Simulation summary

## Pt$_{2}$LaSrP$_{2}$ (No. 164)
DFT-HSE06 results
remark: doubtful: it includes the strain energy of another functional's geometry
E$_{f}$: -1.42 eV atom⁻¹

## Sc3PtMn2 (P4/mmm)
DFT-HSE06 results
E$_{f}$: -0.52 eV atom⁻¹

## LiNi$_{2}$Co (No. 123)
PET-OMat-S (machine-learned potential) results
E$_{f}$: 0.03 eV atom⁻¹

## Ca2ZrPbO6 (P21/c)
WC results
remark: doubtful: it includes the strain energy of another functional's geometry
E$_{f}$: -2.65 eV atom⁻¹

## Cu2CdHfSe4 (Ama2)
DFT-PBEsol results
E$_{f}$: -0.49 eV atom⁻¹

## Cs$_{2}$H$_{4}$AsPO$_{8}$ (No. 5)
DFT-r2SCAN results
E$_{f}$: -1.75 eV atom⁻¹

## MoVTi$_{2}$Se$_{8}$ (No. 25)
r2SCAN+rVV10 results
E$_{f}$: -0.95 eV atom⁻¹

## C$_{6}$H$_{10}$Cl$_{4}$N$_{4}$Pt (No. 2)
MACE-MPA-0 (machine-learned potential) results
remark: doubtful: it includes the strain energy of another functional's geometry
E$_{f}$: -0.23 eV atom⁻¹

## Sn$_{2}$NbS$_{6}$ (No. 12)
rVV10 results
E$_{f}$: -0.67 eV atom⁻¹

## Mg2Hg2S3Te (R3m)
MACE-MPA-0+D3(BJ) (machine-learned potential) results
E$_{f}$: -0.65 eV atom⁻¹

## TiVPtS6 (Cm)
DFT (LDA) results
remark: doubtful: it includes the strain energy of another functional's geometry
E$_{f}$: -0.94 eV atom⁻¹

## Nb4TiC5 (R-3m)
DFT-HSE06 results
E$_{f}$: -0.77 eV atom⁻¹